Within DFT (r2SCAN), V₆PtSn (Pm3̄, no. 200) is found to have an interband ε2 (3 eV) of 18 and an interband ε2 (5 eV) of 9.6.